Computed values

According to G0W0@ωB97X-D3(BJ)//ωB97X-D3(BJ), gaseous CFCl2Br (name: bromodichlorofluoromethane) (remark: not checked against measurements) has a binding energy of occupied level 9 (counted from the highest, with levels of like energy grouped) of 21.8 eV, a binding energy of occupied level 10 (counted from the highest, with levels of like energy grouped) of 25.6 eV, a binding energy of occupied level 11 (counted from the highest, with levels of like energy grouped) of 26.1 eV, a binding energy of occupied level 12 (counted from the highest, with levels of like energy grouped) of 28.6 eV and a binding energy of occupied level 13 (counted from the highest, with levels of like energy grouped) of 39.5 eV.
At the G0W0@ωB97X-D3(BJ)//ωB97X-D3(BJ) level, gaseous SiHF2Cl (name: chlorodifluorosilane) (remark: not checked against measurements) shows a binding energy of occupied level 9 (counted from the highest, with levels of like energy grouped) of 20.2 eV, a binding energy of occupied level 10 (counted from the highest, with levels of like energy grouped) of 26.4 eV and a binding energy of occupied level 11 (counted from the highest, with levels of like energy grouped) of 38.2 eV.
At the G0W0@ωB97X-D3(BJ)//ωB97X-D3(BJ) level, gaseous BF(NH2)2 (name: diaminofluoroborane) (remark: not checked against measurements) shows a binding energy of occupied level 9 (counted from the highest, with levels of like energy grouped) of 27.1 eV, a binding energy of occupied level 10 (counted from the highest, with levels of like energy grouped) of 27.8 eV and a binding energy of occupied level 11 (counted from the highest, with levels of like energy grouped) of 36.9 eV.
According to G0W0@ωB97X-D3(BJ)//ωB97X-D3(BJ), gaseous CHBrI2 (name: bromodiiodomethane) (remark: not checked against measurements) has a binding energy of occupied level 9 (counted from the highest, with levels of like energy grouped) of 21.8 eV, a binding energy of occupied level 10 (counted from the highest, with levels of like energy grouped) of 23.3 eV and a binding energy of occupied level 11 (counted from the highest, with levels of like energy grouped) of 26.2 eV.
At the G0W0@ωB97X-D3(BJ)//ωB97X-D3(BJ) level, gaseous CH2FCH2F (name: 1,2-difluoroethane) (remark: not checked against measurements) shows a binding energy of occupied level 9 (counted from the highest, with levels of like energy grouped) of 21.8 eV, a binding energy of occupied level 10 (counted from the highest, with levels of like energy grouped) of 25.4 eV and a binding energy of occupied level 11 (counted from the highest, with levels of like energy grouped) of 37.5 eV.